compound	space group	theory	formation energy referenced to the I-42d phases of CdSnAs2 and CdGeAs2 [meV/atom]
ordered CdSn0.5Ge0.5As2	C2	MS-PBEl	3.021
ordered CdSn0.25Ge0.75As2	C2	MS-PBEl	5.046